Calculated properties

When LaYScAlO6 (space group P42) is calculated with r2SCAN, the modulus of elasticity in shear is 97 GPa and the E is 247 GPa.
We ran r2SCAN+rVV10 with HSE06 band edges on Fm-3m SrCl2 (111) grown on P63/mmc MoS2 (0001) and found that its VBO (SrCl2 − MoS2) is -2.44 eV and its CBO (SrCl2 − MoS2) is 2.76 eV.
When Cmcm Pd3S (110)/I4mm BaSrTi2O6 (100) [perovskite (110)] is calculated with r2SCAN+rVV10 (remark: this method failed a lab check: work of separation), the separation work is 1.00 J m-2.
When a (100) slab of lutetium hafnium gallium nitride (Lu2Hf4Ga3N3) (space group Cmcm) is calculated with r2SCAN, the specific surface energy is 1.85 J m-2.